Computed values

formula	space group	system	method	a [Å]	cell length b [Å]	unit cell dimension c [Å]	ρ [g/cm3]	average nearest-neighbor distance ⟨dNN⟩ [Å]	minimum distance from As to its nearest neighbors [Å]
Sc3AsS2Se4	Cm	uniaxial [010] strain of +0.75%	r²SCAN+D3(BJ)	18.56	3.772	6.546	4.303	2.539	2.414